Computed values

(100) tetragonal CdHg$_{2}$ZnS$_{4}$ surface (I-42m, No. 121), film 11.5 angstroms in thickness by PBEsol -> ionization energy 6.28 eV
cubic LiCoC$_{4}$O$_{4}$ (P-43m, No. 215), boron dopant on a carbon site (BC), B doping level: 12.5% by PBEsol -> total magnetic moment per cell 1.001 Bohr magnetons, maximum spin magnetic moment on a single atom 0.398 Bohr magnetons
Cu3Au-type TiPt$_{3}$, zirconium dopant on a titanium site (ZrTi), Zr doping level: 12.5% by r2SCAN -> lattice parameter along the a axis 3.934 Å, average distance from the dopant site to its 12 nearest neighbors 2.818 Å, change in cell volume per atom 1.035 %
monoclinic In$_{3}$Al$_{3}$GaP$_{2}$As$_{5}$ (Cm, No. 8) by r2SCAN+D3(BJ)-ATM -> m$_{e}$* 0.10 m₀
trigonal YRhZn (P31m, No. 157), neutral zinc antisite on the yttrium site (ZnY), calculated in a cell of 27 atoms by r2SCAN+SOC -> DOS within ~0.4 eV of E$_{F}$ 0.465 states/eV per atom
Ni3In (Pm-3m), Ru substituting for In, 25% Ru by PBEsol+SOC -> DOS within ~0.4 eV of E$_{F}$ 1.186 states/eV per atom, total magnetic moment per cell 2.683 Bohr magnetons, maximum spin magnetic moment on a single atom 0.738 Bohr magnetons, maximum absolute m$_{orb}$ over all atomic sites 0.014 Bohr magnetons
MgMnZn6 (Amm2), (010) surface, 4.1 Å film by AM05 -> DOS within ~0.2 eV of E$_{F}$ 0.491 states/eV per atom, maximum spin magnetic moment on a single atom 3.306 Bohr magnetons
(001) tetragonal ZrNi$_{4}$P$_{2}$ surface (P4$_{2}$/mnm, No. 136), film 8.9 angstroms in thickness by r2SCAN+rVV10 (remark: doubtful: it includes the strain energy of another functional's geometry) -> surface formation energy 2.43 J/m²
monoclinic BaZrAs$_{2}$O$_{8}$ (C2/m, No. 12), strontium dopant on a barium site (SrBa), sublattice concentration 1/4 by HSE06 (remark: doubtful: it includes the strain energy of another functional's geometry) -> substitution energy E$_{sub}$ 0.38 eV
monoclinic LaIrO$_{5}$ (C2/c, No. 15), nitrogen dopant on an oxygen site (NO) (site 1 of 3), N doping level: 10% by PBEsol -> DOS within ~0.4 eV of E$_{F}$ 0.514 states/eV per atom, spin polarization near E$_{F}$ 9.74 %, total magnetic moment per cell 0.914 Bohr magnetons, maximum spin magnetic moment on a single atom 0.158 Bohr magnetons
hexagonal SrPd$_{3}$Au$_{2}$ (P6/mmm, No. 191), neutral strontium-site vacancy (VSr), calculated in a cell of 36 atoms by PBEsol -> DOS within ~0.4 eV of E$_{F}$ 0.657 states/eV per atom
tetragonal CrCoPt$_{2}$ (P4/mmm, No. 123), copper dopant on a cobalt site (CuCo), sublattice concentration 1/8 by PBEsol (remark: doubtful) -> DOS within ~0.4 eV of E$_{F}$ 1.011 states/eV per atom, spin polarization near E$_{F}$ 78.58 %, total magnetic moment per cell 10.89 Bohr magnetons, maximum spin magnetic moment on a single atom 2.652 Bohr magnetons